Calculations on orthorhombic ordered In0.25Ga0.5Al0.25Sb (Amm2, #38) with r²SCAN yield a lowest optical phonon at the zone centre (negative if imaginary) of 37.47 cm⁻¹, a mean lattice thermal conductivity at 300 K of 17.16 W/(m K) and a mean lattice thermal conductivity at 300 K with a single isotope of each element of 17.37 W/(m K). With GGA-PBEsol, we obtain for orthorhombic IrSiGe (Pmn21, #31) a lowest optical phonon at the zone centre (negative if imaginary) of 59.90 cm⁻¹. Calculations on Y2S3 (C2/m) (on the lattice of Sc2S3) with HSE yield a lowest optical phonon at the zone centre (negative if imaginary) of 102.6 cm⁻¹. Calculations on Li2MgZnAs2 (P-4m2) with GGA-PBEsol yield a lowest optical phonon at the zone centre (negative if imaginary) of 98.04 cm⁻¹. Calculations on tetragonal dizirconium silicide (Zr2Si) (I4/mcm, #140) ((001) plane strained biaxially by +1.6%, remaining dimensions unchanged) with r²SCAN yield a lowest optical phonon at the zone centre (negative if imaginary) of 144.4 cm⁻¹. With r²SCAN, we obtain for rhombohedral Sr2CoCu (R3m, #160) (remark: doubtful: the cell isn't fully relaxed) a lowest optical phonon at the zone centre (negative if imaginary) of -173.0 cm⁻¹. With GGA-PBEsol, we obtain for monoclinic LaLu3N2Se2F2 (Cm, #8) ((010) biaxial strain, ε = -1%) a lowest optical phonon at the zone centre (negative if imaginary) of 64.95 cm⁻¹, a mean electronic relative permittivity of 6.379 and a long-wavelength refractive index (mean over directions) of 2.526. With PET-OMat-S (machine-learned potential), we obtain for Mg4PdTl (I422) a lowest optical phonon at the zone centre (negative if imaginary) of 65.23 cm⁻¹.